| Crystal | System | Functional | Remark | Result |
|---|---|---|---|---|
| N2 O1 Si2 | O primary knock-on atom (PKA), sinoite structure, axes c < b < a, PKA bonded to 2 Si, 200-atom supercell, 0 K, recoil about 3° off [010] and 74° from the nearest bond direction, impact parameter 1.6 Å to the Si atom 0.4 Å ahead, single trajectory at 18.8 eV PKA energy | RPBE on r2SCAN geometries | not checked against measurements | energy stored in the relaxed damage 7.69 eV |
| amorphous In-Ga-Zn oxide (In:Ga:Zn = 2:1:3) | O atom (bonded to 2 In and 2 Zn; 2.54 Å from the defect) at interstitial H (charge -1; as H on metal; nearest metals In at 1.9 Å, In at 2.5 Å, In at 2.5 Å, Zn at 2.5 Å and Ga at 2.7 Å) | LAK on r2SCAN geometries | such values missed their lab check; a learned potential made the glass; usually not the lowest form at this charge | quadrupole coupling C_Q of ¹⁷O 1.85 MHz |
| Cu ad-cluster of 5 atoms on Si(110) with full H termination, one H to each top Si atom | putative global minimum, unreacted with the surface | r2SCAN+rVV10 | this method missed its lab check; includes a change of depth between the clusters; a larger cell may hold a lower, longer shape; rests on an intact structure that is metastable against reacting with the surface | energy to detach one atom as an isolated adatom 0.24 eV |
| amorphous In-Ga-Zn oxide (In:Ga:Zn = 3:2:1) | O atom (bonded to 2 In, 1 Ga and 1 Zn; 2.87 Å from the defect) at an O vacancy holding one H (charge +1; as H on metal; the missing O was bonded to 2 In, 1 Ga and 1 Zn; nearest metals In at 2.0 Å, In at 2.1 Å, Ga at 2.7 Å, Zn at 2.9 Å and Zn at 3.0 Å) | DFT-r2SCAN | such values missed their lab check; a learned potential made the glass | quadrupole coupling C_Q of ¹⁷O -2.26 MHz; field-gradient asymmetry η 0.46 |